Simulation summary

Task: estimate the r²SCAN result for Ba2Au7Zn (space group P-4m2, No. 115).
Answer: orbital-resolved DOS at EF for Ba 5d (eV⁻¹ per Ba atom) 0.42, orbital-resolved DOS at EF for Au 5d (eV⁻¹ per Au atom) 0.062 and orbital-resolved DOS at EF for Zn 3d (eV⁻¹ per Zn atom) 0.004

Q: What does r²SCAN shifted to the HSE06 gap give for YCu3S3 (space group P-31m, No. 162)?
A: The static refractive index n(0) is 2.82, the electronic dielectric constant is 7.95, the 589 nm refractive index is 3.14, the Δn (long-wavelength limit) is 0.129, the optical birefringence at 589 nm is 0.218 and the direct absorption onset at α = 1 μm⁻¹ is 2.71 eV.

Q: What does r²SCAN+rVV10 give for KLaAg2Sb2 (space group P-3m1)?
A: The volume is 29 Å^3/atom.

Task: estimate the r²SCAN result for MnGeO (space group Imm2).
Answer: bulk modulus B0 76 GPa